Calculated properties

Task: estimate the GW (G0W0 from PBE) result for strontium hafnium oxide (SrHfO3) (R3m).
Answer: calculated band gap 5.51 eV
As measured, SrHfO3 (cubic perovskite, Pm-3m) has a band gap of 6.1 eV.

Task: estimate the GW (G0W0 from LDA) result for rock-salt RbCl (Fm-3m) (at 4.5 GPa).
Answer: calculated band gap 8.20 eV
When RbCl (NaCl type, Fm-3m) at ambient pressure is measured, the band gap is 8.2 eV.